Simulation summary

Q: What does DFT (r2SCAN) give for CdHgZn2Te4 (Pmm2, No. 25) (Pm order with 62% unlike pairs)?
A: The energy relative to the Pm ordering with 46% unlike pairs is 2.727 meV per atom.